First-principles data

TPSS predicts that trigonal ordered Na0.5Li0.5S in P3m1, trigonal (remark: doubtful: it includes the strain energy of another functional's geometry) has an energy of formation of -0.92 eV/atom. rev-vdW-DF2 predicts that tetragonal ordered Ge0.5Sn0.5O in P4/nmm, tetragonal has an energy of formation of -1.32 eV/atom.